DFT results

the (0001) hexagonal Mg-Ga compound Mg2Ga surface in No. 194 (7.2 Å slab) was studied in GGA-PBEsol (remark: doubtful), where its density of states within about 0.2 eV of the Fermi level equals 0.504 states/eV per atom.
Within HISS, hexagonal Sr-Ag-In compound SrAgIn in No. 189 is found to have a density of states within about 0.2 eV of the Fermi level of 0.498 states/eV per atom.